Simulation summary

Compound & Symmetry & System & Functional & Remark & Result \\
\hline
Cs2UI6 (10-10) surface & P-3m1 & t_film = 7.1 Å & r²SCAN & - & ionization energy 5.08 eV \\
rhombohedral Ag-Cu-Al compound Ag$_{3}$Cu$_{2}$Al$_{3}$ & R3m & (11-20) face, 4.2 Å film & BEEF-vdW & - & work function Φ 4.50 eV \\
monoclinic lanthanum zinc rhodium oxide La$_{2}$ZnRhO$_{6}$ & P2$_{1}$/c & (010) face, 11.3 Å film & SOGGA & - & total magnetic moment per atom 0.10 Bohr magnetons per atom \\
Ga2Al5Sb7 & R3m & - & N12 & doubtful: it includes the strain energy of another functional's geometry & E$_{f}$ -0.05 eV atom⁻¹ \\